Simulation summary

1. CuAu2AsTe4 (I-42m): MACE-MPA-0 (machine-learned potential) lowest optical phonon frequency at Γ (imaginary shown as negative) 26.01 cm^-1
2. ZrMo3S6Te2 (P3m1): rev-vdW-DF2 net spin moment 0.00 μ_B/atom
3. ScAgZnAl (F-43m): hybrid DFT (HSE06) cell volume per atom 17.2 A^3/atom
4. CuNbO3 (C2/m), +2.4% biaxial strain in the (001) plane: DFT (r2SCAN) (remark: doubtful) static k value 18.3
5. SnZn3Se2STe (Cm): PBEsol+D3 CBM effective mass 0.26 m_e
6. Zn2Al (C2/m): DFT (PBEsol) electronic density of states near the Fermi level (within about 0.2 eV) 0.303 states/eV per atom
7. Co2Si (P-62m): DFT (PBEsol) formation enthalpy -0.40 eV per atom; vs experiment: Co2Si (Pnma): formation enthalpy -27.6 kcal/mol (298 K, listed as formation energy)
8. Na2ZnGeSeS3 (Cm): DFT (PBEsol) bulk elastic modulus 40 GPa